{"compound": "KScPuBr6", "space_group": "P-31c", "method": "r2SCAN+rVV10", "conduction-band effective mass [m₀]": 12.00}
{"compound": "Li₃TlMg₄F₁₂", "space_group": "Im3̄", "method": "r²SCAN", "conduction-band effective mass [m₀]": 1.40}